We ran optB88-vdW//rev-vdW-DF2 on the reaction Mo(CH2CHCH2)Cp(CO)2* → Mo(CH2CHCH2)(CO)2* + (Cp)* on Mo(321) precovered with 10.8 H per nm² (slab area 1.67 × 10⁻¹⁴ cm² per cell) (remark: the same calculation in rev-vdW-DF2 missed its lab check on clean surfaces' barriers; an adsorbate's ring lies on the surface, and has nearly left its metal; the barrier may be too high, as the path starts above the reactants' lowest state) and found that its activation barrier relative to the adsorbed reactant is 0.26 eV.
We ran rev-vdW-DF2 on CH3C(O)2CHC(O)O(ads) → CH3C(O)2CHCO(ads) + O(ads) on the Rh(100) surface (remark: this method missed its lab check) and found that its activation barrier relative to the adsorbed reactant is 1.05 eV.
When the reaction Ru(cymene)(chd)* → Ru(chd)* + cymene* on Ru(0001) precovered with 5.7 NH per nm² (1.59 nm² cell, chd: 1,3-cyclohexadiene, cymene: p-cymene) is calculated with r2SCAN+rVV10//rev-vdW-DF2 (remark: the same calculation in rev-vdW-DF2 missed its lab check on clean surfaces' barriers; the path may rise further; only an estimate, as no saddle converged), the activation barrier relative to the adsorbed reactant is 1.03 eV.
When the reaction Ir(EtCp)(chd)* → Ir(cyclo[C(CHCH3)CHCHCHCH])(chd)* + H* on Ir(111) precovered with 5.6 CO per nm² (1.61 nm² cell, chd: 1,3-cyclohexadiene) is calculated with optB88-vdW//rev-vdW-DF2 (remark: the same calculation in rev-vdW-DF2 missed its lab check on clean surfaces' barriers), the activation barrier relative to the adsorbed reactant is 0.92 eV and the TS energy shift, covered minus clean surface, gas-referenced is 0.16 eV.
When the reaction Pt(CH2CHCH2)2* → Pt(CH2CHCH2)* + CH2CHCH2* on Si-terminated PtSi(011) (axes b < a < c) precovered with 2.5 H per nm² (slab area 1.58 × 10⁻¹⁴ cm² per cell) is calculated with rev-vdW-DF2 (remark: this method missed its lab check on clean surfaces' barriers; the saddle is mainly another motion than the bond's breaking), the activation barrier relative to the adsorbed reactant is 0.43 eV, the ETS relative to the gas-phase reactant is -3.34 eV and the TS energy shift, covered minus clean surface, gas-referenced is -0.02 eV.
When the reaction SiH3CH3* → CH3* + SiH3* on Ni-terminated δ-Ni2Si(100) (axes b < a < c) precovered with 5.7 CO per nm² (slab area 1.05 × 10⁻¹⁴ cm² per cell) is calculated with r2SCAN+rVV10//rev-vdW-DF2 (remark: the same calculation in rev-vdW-DF2 missed its lab check on clean surfaces' barriers; the layer rearranges into a higher form than its reference, and a lower one may exist; only an estimate, as no saddle converged), the activation barrier relative to the adsorbed reactant is 1.85 eV, the reverse activation energy relative to the separately adsorbed products is 1.55 eV and the ETS relative to the gas-phase reactant is 0.22 eV.
When the reaction AlI3* → AlI2* + I* on Al/Rh-terminated RhAl(110) precovered with 15.8 Rh per nm² (1.01 nm² cell) is calculated with optB88-vdW//rev-vdW-DF2 (remark: the same calculation in rev-vdW-DF2 missed its lab check on clean surfaces' barriers; the surface itself rearranges; a bond is so stretched that an adsorbate may be little more than its pieces; an adsorbed state may be short-lived; it may split as it lands; a ligand has nearly left the adsorbed molecule), the activation barrier relative to the adsorbed reactant is 0.25 eV.
When the reaction N2* → 2 N* on Mo/Si-terminated tetragonal MoSi2(110) is calculated with rev-vdW-DF2 (remark: this method missed its lab check), the activation barrier relative to the adsorbed reactant is 1.14 eV and the ETS relative to the gas-phase reactant is 0.14 eV.
When the reaction NiCp2* → Ni(Cp)* + (Cp)* on Ni/Si-terminated NiSi(111) precovered with 5.2 Cl per nm² (1.54 nm² cell) is calculated with RPBE//rev-vdW-DF2 (remark: the layer rearranges into a higher form than its reference, and a lower one may exist; the search may have missed a lower arrangement of the layer; DFT didn't follow the whole path; the reactant is unbound in this method, so this means little), the activation barrier relative to the adsorbed reactant is 2.36 eV.
We ran optB88-vdW//rev-vdW-DF2 on SiClCH2CHCH2(ads) → SiCH2CHCH2(ads) + Cl(ads) on CoSi2(110) with mixed Co/Si termination (remark: the same calculation in rev-vdW-DF2 missed its lab check; the surface itself rearranges) and found that its activation barrier relative to the adsorbed reactant is 0.90 eV.
When Ni(PF3)(a) → Ni(a) + PF3(a) on the Ni2Al3(10-11) surface terminated by Al is calculated with rev-vdW-DF2 (remark: this method missed its lab check; the barrier may be too low, as DFT didn't follow the whole path; an earlier saddle may be higher), the activation barrier relative to the adsorbed reactant is 0.94 eV.
We ran rev-vdW-DF2 on the bond scission of adsorbed Al(CH2CHCH2)Cl that gives AlCl* and CH2CHCH2* on the Al-terminated (100) surface of NiAl (remark: this method missed its lab check; the saddle has no imaginary mode on a rigid slab; the barrier may be too low, as DFT didn't follow the whole path) and found that its activation barrier relative to the adsorbed reactant is 0.21 eV.
When the splitting of surface-bound TaCl5 into adsorbed TaCl4 and one chlorine adatom on the silicon-terminated (10-12) face of TaSi2 precovered with 13.8 hydrogen atoms per square nanometer (slab area 1.53 × 10⁻¹⁴ cm² per cell) is calculated with r2SCAN+rVV10//rev-vdW-DF2 (remark: the same calculation in rev-vdW-DF2 missed its lab check on clean surfaces' barriers; the surface itself rearranges), the activation barrier relative to the adsorbed reactant is 1.01 eV.
When the reaction HfH(NH2)(Cp)* → Hf(NH2)(Cp)* + H* on Hf/N-terminated HfN(100) is calculated with RPBE//rev-vdW-DF2, the activation barrier relative to the adsorbed reactant is 1.01 eV.
When the reaction SiBrCl3* → SiBrCl2* + Cl* on Si-terminated HfSi(210) (axes b < c < a) is calculated with r2SCAN+rVV10//rev-vdW-DF2 (remark: the same calculation in rev-vdW-DF2 missed its lab check), the activation barrier relative to the adsorbed reactant is 0.44 eV and the ETS relative to the gas-phase reactant is -0.34 eV.
We ran RPBE//rev-vdW-DF2 on CH3CH* dissociating to CH3* + CH* on Al/Cu-terminated θ-CuAl2 (101) (remark: the surface itself rearranges) and found that its activation barrier relative to the adsorbed reactant is 1.67 eV.